DFT results

Compound & Space group & Case & Functional & Remark & Result \\
\hline
BaLa2O2 & I4/mmm & - & r²SCAN-L & doubtful: the cell isn't fully relaxed & V/N 34 Å³ per atom \\
Ni$_{2}$InAuSn$_{2}$ & P$\bar{4}$m2 & - & BEEF-vdW & - & calculated bandgap 0.0 eV \\
MgCN$_{2}$ & P6$_{3}$/mmc & - & G0W0+BSE & - & binding energy of the first direct exciton 1.228 eV; refractive index at 589 nm including excitonic effects 1.819 \\
ordered Ba$_{0.75}$Ca$_{0.25}$Se & P4/mmm & - & DD-RSH-CAM & - & calculated E$_{g}$ (direct) 3.393 eV \\
Ca$_{2}$N$_{2}$F & C2/c & (001)-plane biaxial strain: -2% & PET-OMat-S (machine-learned potential) & - & ΔE vs. the undeformed cell 4.219 meV atom⁻¹; average in-plane stress (tensile positive) -2.299 GPa \\
AlNbO$_{4}$ & Pnc2 & uniaxially strained by +2.4% along [100] & r2SCAN & - & ΔE vs. the undeformed cell 5.880 meV atom⁻¹; stress along the uniaxial loading direction (positive for tension) 7.799 GPa \\
ordered Mg$_{0.5}$Hg$_{0.5}$S & P3m1 & uniaxially strained by +1.5% along [1$\bar{1}$00] & HSE06 & - & calculated E$_{g}$ (direct) 1.468 eV; ΔE vs. the undeformed cell 0.911 meV atom⁻¹; stress along the uniaxial loading direction (positive for tension) 0.810 GPa \\
Ca6SnO8 & Fm-3m & - & PET-OMat-S+D3(BJ) (machine-learned potential) & - & polycrystalline longitudinal elastic wave velocity v$_{l}$ 7.232 km/s; transverse wave speed c$_{T}$ in a polycrystalline solid 4.250 km/s; elastic-constant Debye temperature T$_{D}$ 576.2 K \\
NbPt2 & Immm & +0.8% biaxial strain in the (001) plane & PBEsol & - & density of states within about 0.2 eV of the Fermi energy 0.555 states/eV per atom; avg. Fermi velocity v$_{F}$ 6.100 10⁵ m/s; ΔE vs. the undeformed cell 3.223 meV atom⁻¹; average in-plane stress (tensile positive) 4.013 GPa \\
GaBP$_{2}$ & P$\bar{4}$m2 & uniaxially strained by -0.5% along [001] & PET-OMAD-S (machine-learned potential) & - & V/N 15 Å³ per atom \\
Pd$_{5}$InP & P4/mmm & - & PET-OMat-S (machine-learned potential) & - & formation energy per atom -0.6 eV per atom \\
ordered CdS$_{0.5}$Se$_{0.5}$ & P$\bar{4}$m2 & - & PET-MAD-S 1.6 (machine-learned potential) & - & V/N 27 Å³ per atom \\
RbAuSeO$_{2}$ & C2/c & - & MACE-MPA-0 (machine-learned potential) & doubtful: it relaxed to a cell whose proportions differ from the given one's by over 8%; without LO-TO splitting & top zone-centre optical mode 656 cm^-1 \\
IrRh$_{2}$Ga$_{3}$ & P4/mmm & - & PBEsol & - & density of states within about 0.2 eV of the Fermi energy 0.381 states/eV per atom; G$_{VRH}$ 68.80 GPa; E$_{VRH}$ 187.1 GPa; C$_{11}$ 304.2 GPa; C$_{12}$ 181.3 GPa; C$_{13}$ 184.1 GPa \\
tetragonal WO3 & P4/ncc & -3% uniaxial strain along [110] & HSE06 & without LO-TO splitting & top zone-centre optical mode 1114 cm^-1 \\
BeZnSeTe & Pmm2 & +1.5% uniaxial strain along [001], other dimensions held & r2SCAN & - & mean distance to the closest neighbouring atom 2.398 angstrom; shortest bond length from Zn to its first coordination sphere 2.476 angstrom; largest Zn–ligand distance in the first coordination shell 2.609 angstrom \\